crystal & system & functional & remark & quadrupole coupling C_Q of ⁶⁷Zn [MHz] \\
\hline
a-InGaZnO4 (cooling rate 3 K/ps) & Zn atom (bonded to 5 O at 1.97 to 2.42 Å), melt-quench model no. 3, without defects & LAK on r²SCAN geometries & such values missed their lab check; a learned potential made the glass & 21.4 \\
amorphous In-Ga-Zn oxide (In:Ga:Zn = 1:3:6) & Zn atom (bonded to 4 O at 1.92 to 2.00 Å), defect-free, quenched sample 1 & LAK on r²SCAN geometries & such values missed their lab check; a learned potential made the glass; the sign means little, as η is near 1 & -10.9 \\
amorphous In-Zn oxide (In:Zn = 1:3) & Zn atom (bonded to 4 O; 3.62 Å from the defect) at an O vacancy (charge 0; the missing O was bonded to 4 Zn; nearest metals Zn at 1.5 Å, Zn at 1.9 Å, Zn at 2.2 Å, Zn at 2.3 Å and Zn at 3.3 Å) & HSE06 on r²SCAN geometries & such values missed their lab check; a learned potential made the glass; includes a lasting rearrangement of the glass & -18.5 \\
amorphous In-Ga-Zn-O (In:Ga:Zn = 3:1:2) & Zn atom (bonded to 4 O at 1.95 to 2.12 Å), melt-quench model no. 3, without defects & LAK on r²SCAN geometries & such values missed their lab check; a learned potential made the glass & 34.8 \\